r2SCAN+U gives Er3Ni2Sb3O14 in C2 a bulk elastic modulus of 181 GPa.
Boltzmann equation in the hybrid HSE06 gives barium copper oxide (Ba2CuO3) in Immm (remark: without scattering by spins) a ratio of largest to smallest principal lattice thermal conductivity at room temperature from the phonon Boltzmann equation at the HSE06 level of 1.26, a lattice thermal conductivity along the least conductive direction at room temperature (BTE, HSE06) of 4.76 W/m-K, an average κL at room temperature (HSE06, BTE) of 5.24 W/m-K and a HSE06 mean lattice thermal conductivity κ_lat at room temperature including boundary scattering in 50 nm grains of 3.2 W/m-K.